{"compound": "amorphous InGaZnO4", "system": "O atom (bonded to 2 In, 1 Ga and 1 Zn; 2.61 Å from the defect) at an O vacancy holding two H (charge 0; as two H on metals; the missing O was bonded to 2 Ga and 1 Zn; nearest metals Ga at 1.9 Å, Zn at 2.1 Å, Ga at 2.5 Å, Ga at 3.1 Å and Zn at 3.4 Å)", "method": "r2SCAN", "remark": "such values missed their lab check; a learned potential made the glass", "¹⁷O C_Q [MHz]": 2.09, "asymmetry parameter η of the electric field gradient tensor": 0.07}
{"compound": "amorphous In-Zn mixed oxide with a molar In-to-Zn ratio of 1:1", "system": "O atom (bonded to 4 In; 3.42 Å from the defect) at interstitial H (charge -1; as a hydroxyl; nearest metals Zn at 2.7 Å, In at 2.7 Å, In at 2.8 Å, Zn at 2.8 Å and In at 3.0 Å)", "method": "r2SCAN", "remark": "such values missed their lab check; a learned potential made the glass; it may ionize in a larger cell; metals trap two of the electrons, and in HSE06 such forms are almost never as stable as charge +1; includes a lasting rearrangement of the glass", "¹⁷O C_Q [MHz]": 1.44, "asymmetry parameter η of the electric field gradient tensor": 0.86}